DFT results

Within DFT-HSE06, CuNiO2 (I4122) (+3% biaxial strain in the (100) plane, other dimensions held) is found to have a mean density of states in a window of roughly ±0.2 eV centred on E_F of 0.374 states/eV per atom, a ΔE vs. the undeformed cell of 24.43 meV atom⁻¹ and a mean in-plane stress σ_∥ (positive = tensile) of 11.95 GPa. Within vdW-DF-cx, MgHg3STe3 (Amm2) is found to have a mean atomic volume of 31.5 Å3/atom. Within DFT-PBEsol, orthorhombic ordered NiGe1.5Si0.5 (Aem2) is found to have a mean density of states in a window of roughly ±0.4 eV centred on E_F of 0.355 states/eV per atom. trigonal CsAlAsH (P3m1) (+2.4% equibiaxial strain in (0001), other strain components zero) was studied in SCAN, where its effective mass of electrons equals 0.18 m_0.